First-principles data

ScSb₃Se₆ [R3m], R3m site ordering, fraction of unlike pairs = 17%
functional: HSE
calculated E_g: 0.74 eV

Nb₂Sn₃Pb [Fdd2]
functional: r²SCAN
ΔH_f: -0.06 eV per atom

In2PbZrO6 [R3]
functional: QSGW
calculated minimum direct band gap: 4.994 eV
median optical transition energy E_med: 9.134 eV

Sr₂ScPt₄Ga₃ [P4̄m2]
functional: DFT-LDA
ΔH_f: -0.92 eV per atom